Simulation summary

baddeleyite (ZrO₂), N-La pair (N_{O}–La_{Zr}), charge +1, spin 1/2, on the O site with 3 Zr at a mean 2.09 Å, about C1 symmetry, nucleus: O with 3 Zr at 2.08 to 2.17 Å, 2.62 Å from the atom with the most spin
functional: DFT-HSE06
atomic p spin population ρp (PAW sphere): 0.023 electrons

HfSiO₄ (#141), substitutional Ti on the Hf site (Ti_{Hf}), charge +1, spin 1/2, about C1 symmetry, nucleus: O with 1 Si at 1.65 Å and 2 Hf at 2.17 to 2.26 Å, 2.41 Å from the atom with the most spin
functional: DFT-HSE06
atomic p spin population ρp (PAW sphere): 0.191 electrons

monoclinic HfO2 (P21/c), Ca on Hf's site next to F on O's site, charge 0, spin 1/2, on the O site with 3 Hf at a mean 2.08 Å, about C1 symmetry, nucleus: O with 1 O at 2.13 Å and 4 Hf at 2.21 to 2.34 Å, 2.13 Å from the atom with the most spin
functional: DFT-HSE06
remark: this charge is never the stable one
atomic p spin population ρp (PAW sphere): 0.304 electrons

2H-AlN, N-Hf pair (Nᵢ–Hf_{Al}), charge +1, spin 1/2, about C1 symmetry, nucleus: N with 4 Al at 1.86 to 1.90 Å, 3.68 Å from the atom with the most spin, mean of 2 alike
functional: DFT-HSE06
atomic p spin population ρp (PAW sphere): 0.020 electrons

wurtzite GaN, Cd-Ca pair (Cd_{Ga}–Ca_{Ga}), charge +1, spin 3/2, about C1 symmetry, nucleus: N with 3 Ga at 1.96 to 1.98 Å and 1 Ca at 2.26 Å, with the most spin
functional: DFT-HSE06
remark: a state with opposed spins is lower; the ground state is unsure
atomic p spin population ρp (PAW sphere): 0.498 electrons

HfZrO₄ (#7), N-La pair (N_{O}–La_{Zr}), polar orthorhombic phase, Hf and Zr in alternate (001) planes, charge +1, spin 1/2, on the O site with 2 Hf and 2 Zr at a mean 2.19 Å, about C1 symmetry, nucleus: O with 2 Zr at 2.01 to 2.24 Å and 1 Hf at 2.10 Å, 2.63 Å from the atom with the most spin
functional: DFT-HSE06
atomic p spin population ρp (PAW sphere): 0.020 electrons

α-quartz GeO₂, H-Al pair (Hᵢ–Al_{Ge}), charge +1, spin 1/2, about C1 symmetry, nucleus: O with 1 Al at 1.69 Å and 1 Ge at 1.73 Å, 2.8 Å from the atom with the most spin
functional: DFT-HSE06
remark: HSE06, which gave the structure, may spread the hole too far
atomic p spin population ρp (PAW sphere): 0.041 electrons

alpha-Al₂O₃ (#167), substitutional Be on the Al site (Be_{Al}), charge 0, spin 1/2, about C1 symmetry, nucleus: O with 3 Al at 1.79 to 1.86 Å, 2.7 Å from the atom with the most spin
functional: DFT-HSE06
atomic p spin population ρp (PAW sphere): 0.022 electrons